Calculated properties

- Cu₃Ni₂Ru in Pm, No. 6: DFT-PBEsol formation energy 0.10 eV per atom
- Sn₃Fe₂Mn in Cmmm, No. 65: TM (remark: doubtful: it includes the strain energy of another functional's geometry) formation energy -0.02 eV per atom
- KNi2S2 in I4/mmm: DFT (LDA) formation energy -0.77 eV per atom
- Ni₃IrZr₂Si₄ in P-4m2, No. 115: rVV10 (remark: doubtful: it includes the strain energy of another functional's geometry) formation energy -0.73 eV per atom
- Al₂In₆N₃As₅ in R3m, No. 160: DFT-r2SCAN formation energy -0.16 eV per atom
- NiCu₂Ba₂O₂Se₂ in I4/mmm, No. 139: MS1 (remark: doubtful: it includes the strain energy of another functional's geometry) formation energy -1.35 eV per atom
- Ge2Si2C in Imm2: DFT-r2SCAN formation energy 0.38 eV per atom
- SnPb₄Se₂Te₃ in I4mm, No. 107: PET-OMat-S (machine-learned potential) formation energy -0.43 eV per atom
- Cu₃Mo₄YO₁₂ in Im-3, No. 204: DFT-PBEsol formation energy -1.73 eV per atom
- Ni₂TiSi₃ in I4/mmm, No. 139: DFT-r2SCAN formation energy -0.54 eV per atom
- InGa2 in I4/mmm: DFT (LDA) (remark: doubtful: it includes the strain energy of another functional's geometry) formation energy 0.06 eV per atom
- ZnAu₆Sc in P4/mmm, No. 123: DFT-PBEsol formation energy -0.33 eV per atom
- AlCoV₂ in Immm, No. 71: DFT-r2SCAN formation energy -0.30 eV per atom
- FeTaTi₂ in P4/mmm, No. 123: DFT-HSE06 (remark: doubtful: it includes the strain energy of another functional's geometry) formation energy 0.06 eV per atom
- Mo₃NbS₂Se₆ in P3m1, No. 156: r2SCAN+D3(BJ) formation energy -0.86 eV per atom
- ReMo₄S₉Te in Cm, No. 8: mBEEF (remark: doubtful: it includes the strain energy of another functional's geometry) formation energy -0.61 eV per atom
- Sn₃Ag₂Ni₂ in Amm2, No. 38: DFT (LDA) (remark: doubtful: it includes the strain energy of another functional's geometry) formation energy 0.06 eV per atom
- Al₅Cu₃NiRh in P4mm, No. 99: MACE-MPA-0 (machine-learned potential) formation energy -0.47 eV per atom
- ZnBe₂Se₂Te in I-4m2, No. 119: DFT-PBEsol formation energy -0.58 eV per atom
- Ca2CrAs3 in P-1: GAM (remark: doubtful: it relaxed to a cell whose proportions differ from the given one's by over 8%) formation energy -0.23 eV per atom
- CuAgK₂Te₂ in P-6m2, No. 187: mBEEF formation energy -0.74 eV per atom
- Pd₄Ni₄PtFeV₂ in P1, No. 1: DFT-HSE06 (remark: doubtful: the cell isn't fully relaxed) formation energy -0.37 eV per atom
- Fe14AlGa in Cmmm: GAM (remark: doubtful: it includes the strain energy of another functional's geometry) formation energy -0.01 eV per atom
- V₂Se₅ in Pmmn, No. 59: mBEEF (remark: doubtful: it includes the strain energy of another functional's geometry) formation energy -0.32 eV per atom